Computed values

Within r²SCAN+rVV10, a WSi2(101) [I4/mmm]/YCu5(11-21) [P6/mmm] junction is found to have a separation work of 3.21 J m⁻², a minimum interfacial distance of 2.27 Å and a ΔΦ (WSi2 relative to YCu5) of 1.12 eV.
Y solute in Au was studied in r2SCAN meta-GGA, where its SFE change per unit solute content equals -2.112 mJ/m² per at.%, its γ_SFE (pure host metal) equals 32.428 mJ/m² and its misfit volume ΔV equals 8.542 Å³.